When an O vacancy near the interface of HfO2 on Ga-terminated GaAs(001) (0.1 Å into the GaAs from interface 1, the upper cation-terminated (001) face of GaAs against HfO2, total charge 0, reaction: the O vacancy + H2 → 2 H on its cations) is calculated with r2SCAN (remark: one path at one site in one model; not checked against measurements), the initial-state energy relative to the isolated neutral site and gas-phase H2 is 0.38 eV and the TS energy referenced to the separated reactants, neutral site and gas-phase H2 is 1.83 eV.
When an O vacancy near the interface of Al2O3 on cation-terminated In0.5Ga0.5As(001) (1.0 Å into the amorphous Al2O3 from interface 1, the upper cation-terminated (001) face of In0.5Ga0.5As against Al2O3, total charge 0, reaction: the O vacancy + H2 → 2 H on its cations) is calculated with HISS (remark: one path at one site in one model; not checked against measurements), the initial-state energy relative to the isolated neutral site and gas-phase H2 is 0.58 eV, the TS energy referenced to the separated reactants, neutral site and gas-phase H2 is 1.01 eV and the final-state energy on the reaction path, measured from the unreacted neutral site and isolated H2 is -0.93 eV.
When an O vacancy close to the SiO2/GaN interface for the two polar orientations of GaN (1.1 Å into the amorphous SiO2 from interface 2, the N face, (000-1), of GaN against SiO2, total charge 0, reaction: Si-Si + H2 → Si-H + H-Si) is calculated with HISS (remark: one path at one site in one model; not checked against measurements), the initial-state energy relative to the isolated neutral site and gas-phase H2 is 0.01 eV, the TS energy referenced to the separated reactants, neutral site and gas-phase H2 is 2.68 eV and the final-state energy on the reaction path, measured from the unreacted neutral site and isolated H2 is 0.59 eV.
We ran RPBE on a regular Al-O bond near the interface of Al2SiO5 on GaN(0001) (1.1 Å into the amorphous Al2SiO5 from interface 2, the N face, (000-1), of GaN against Al2SiO5, total charge 0, reaction: Al-O + H2 → Al-H + H-O) (remark: one path at one site in one model; the bonds that change differ from those named; not checked against measurements) and found that its initial-state energy relative to the isolated neutral site and gas-phase H2 is 2.00 eV and its TS energy referenced to the separated reactants, neutral site and gas-phase H2 is 3.14 eV.
When an O vacancy near the interface of amorphous HfO2 on amorphous SiO2 (model 2) (1.8 Å into the amorphous HfO2 from interface 1, total charge 0, reaction: among the atoms of the O vacancy + H2, a step that breaks Hf-O, Hf-O, Hf-H, Hf-H, Hf-O and Hf-O and forms Hf-H, Hf-H, Hf-O and Hf-H) is calculated with HISS (remark: one path at one site in one model; not checked against measurements), the initial-state energy relative to the isolated neutral site and gas-phase H2 is -1.06 eV and the final-state energy on the reaction path, measured from the unreacted neutral site and isolated H2 is -1.86 eV.
When a regular Ge-Ge bond near the interface of GeO2 on Ge(001) (model 2) (0.0 Å into the Ge from interface 1, total charge 0, reaction: Ge-Ge + H2 → Ge-H + H-Ge) is calculated with HSE06 (remark: one path at one site in one model; not checked against measurements), the initial-state energy relative to the isolated neutral site and gas-phase H2 is 0.37 eV, the TS energy referenced to the separated reactants, neutral site and gas-phase H2 is 2.56 eV and the final-state energy on the reaction path, measured from the unreacted neutral site and isolated H2 is 0.87 eV.
When an O vacancy near the interface of amorphous Al2O3 on amorphous SiO2 (0.5 Å into the amorphous SiO2 from interface 1, total charge 0, reaction: the O vacancy + H2 → 2 H on its cations) is calculated with r²SCAN+rVV10 (remark: one path at one site in one model; not checked against measurements), the initial-state energy relative to the isolated neutral site and gas-phase H2 is -0.12 eV, the TS energy referenced to the separated reactants, neutral site and gas-phase H2 is 2.27 eV and the final-state energy on the reaction path, measured from the unreacted neutral site and isolated H2 is -0.47 eV.